When trigonal InGa$_{3}$Sb$_{3}$As (P3m1) is calculated with PBEsol, the shear modulus (VRH average) is 26.75 GPa, the Hill-averaged Young's modulus is 68.22 GPa, the c$_{11}$ is 86.58 GPa, the c$_{12}$ is 35.29 GPa, the c$_{13}$ is 24.90 GPa and the c$_{33}$ is 112.5 GPa. We ran PET-OMAD-S (machine-learned potential) on orthorhombic InBi (Pmmn) (remark: without LO-TO splitting) and found that its highest-frequency Γ mode without LO–TO splitting is 120 cm⁻¹. When orthorhombic TaMo$_{6}$ (Fmmm) is calculated with EAM (force field), the min. optical phonon freq. at Γ (imag. as negative) is 60.53 cm⁻¹. When trigonal HgZn$_{2}$SeTe$_{2}$ (P3m1) is calculated with SevenNet-l3i5 (machine-learned potential), the formation energy is -0.39 eV/atom. When Heusler MnPd2Ge (Fm-3m) is calculated with PBE, the density of states within about 0.2 eV of the Fermi energy is 0.517 states/eV per atom, the average v$_{F}$ is 5.623 10⁵ m/s, the spin polarization ratio near the Fermi energy is -2.73 % and the maximum spin magnetic moment on a single atom is 3.858 μB. When TiIrSi2 (Pmmm) is calculated with PBEsol (remark: without LO-TO splitting), the highest-frequency Γ mode without LO–TO splitting is 404 cm⁻¹. When In2AlGaP3As (Pmm2) (at 2 GPa) is calculated with PBE (remark: doubtful), the direction-averaged optical dielectric constant is 10.64 and the isotropically averaged refractive index n(λ → ∞) is 3.262. When orthorhombic HCoS$_{2}$ (Cmcm) is calculated with PET-OMat-S (machine-learned potential), the shear modulus (VRH average) is 34.84 GPa, the Hill-averaged Young's modulus is 93.18 GPa, the Poisson's ratio (Voigt–Reuss–Hill average) is 0.337, the longitudinal wave speed c$_{L}$ in a polycrystal is 6.211 km s⁻¹, the polycrystalline transverse sound velocity is 3.078 km s⁻¹ and the Debye characteristic temperature from elastic data is 426.7 K.